With r²SCAN, we obtain for a (001)-oriented Bi$_{2}$SO$_{6}$ surface [C2/c] (3.9-Å-thick slab) an electron affinity (EA) of 2.30 eV.

Calculations on tantalum at the vanadium position (Ta$_{V}$) (site 2 of 3) in pentavanadium octasulfide [C2/m] (1-in-10 replacement) with r²SCAN (remark: doubtful: the cells may be in different spin or electronic states, so their differences needn't come from the stated change) yield a M$_{tot}$ per cell of 17.99 Bohr magnetons.

With r2SCAN+D3(BJ)-ATM+SOC, we obtain for a neutral titanium vacancy (VTi) (site 2 of 2) in ZrTi$_{3}$N$_{2}$ [Amm2] (24-atom supercell) a DOS near E$_{F}$ (about ±0.4 eV) of 0.560 states/eV per atom.

With HSE, we obtain for a 2D slab of HfSSe an E$_{vac}$ − E$_{VBM}$ of 6.40 eV.

With r²SCAN, we obtain for a neutral hydrogen interstitial defect (H$_{i}$) in Fe$_{5}$Ga$_{3}$ [Cmmm] (32-atom simulation cell, Fe-rich chemical potentials) a formation energy E$_{f}$ of 0.48 eV.

Calculations on a (11$\bar{2}$0)-oriented SrAg$_{2}$Te$_{2}$ surface [P$\bar{3}$m1] (13.9-Å-thick slab) with TASK yield an electron affinity (EA) of 1.99 eV.

Calculations on Cu$_{3}$AgAu$_{4}$O$_{8}$ [Pm] with rev-vdW-DF2 yield a DOS near E$_{F}$ (about ±0.4 eV) of 0.405 states/eV per atom and a formation energy referenced to the P21/m phases of AgAuO$_{2}$ and CuAuO$_{2}$ of 18.56 meV/atom.

With r2SCAN+SOC, we obtain for magnesium germanide [P4/nmm] a DOS near E$_{F}$ (about ±0.4 eV) of 0.247 states/eV per atom.

Calculations on a neutral N interstitial in TiW3N4 [Imm2] (32-atom cell, from the pure elements) with HSE (remark: doubtful: it includes the strain energy of another functional's geometry) yield a formation energy E$_{f}$ of 3.99 eV.

Calculations on the (001) surface of K2IrO4 [C2/m] (5.8 Å film) with r²SCAN yield a largest local spin magnetic moment μ$_{spin}$ of 0.399 Bohr magnetons.

With r²SCAN, we obtain for In substituting for Fe in Co2FeSi [Fm-3m] (1 in 8) a DOS near E$_{F}$ (about ±0.4 eV) of 0.219 states/eV per atom, a M$_{tot}$ per cell of 42.99 Bohr magnetons and a largest local spin magnetic moment μ$_{spin}$ of 3.113 Bohr magnetons.

With HSE, we obtain for tellurium at the antimony position (TeSb) (site 1 of 3) in GaAl$_{2}$Sb$_{3}$ [Cc] (with 4.17% tellurium) (remark: doubtful: differences from other cells or methods may come from unequal k-meshes, smearings or other settings) a theoretical maximum gap around the Fermi energy of 1.433 eV.

With r²SCAN, we obtain for phosphorus at the carbon position (PC) (next to 6 Zr) in HfZr$_{3}$C$_{2}$ [P$\bar{3}$m1] (1-in-12 replacement) a substitution energy E$_{sub}$ of -0.19 eV.

With PET-OMat-S (machine-learned potential), we obtain for a (10$\bar{1}$1)-oriented D019 WIr$_{3}$ surface (6.4-Å-thick slab) a specific surface energy of 3.14 J m⁻².

With r²SCAN, we obtain for carbon at the nitrogen position (CN) (site 2 of 2) in BaCaN$_{4}$ [C2] (1-in-16 replacement) an a-axis length of 6.704 Å, a lattice parameter b of 4.189 Å, a lattice parameter c of 6.957 Å, an average distance from the dopant site to its nearest neighbor of 1.191 Å and a volumetric strain based on volume per atom of 1.834 %.

Calculations on lithium at the gold position (LiAu) (next to 2 Au and 10 Ni) in Ni$_{13}$Au$_{3}$ [Amm2] (1-in-6 replacement) with GGA-PBEsol (remark: doubtful: the average over energy may be far from the value at the Fermi level itself, and can even change the other way) yield a spin polarization near the Fermi level of -61.53 %.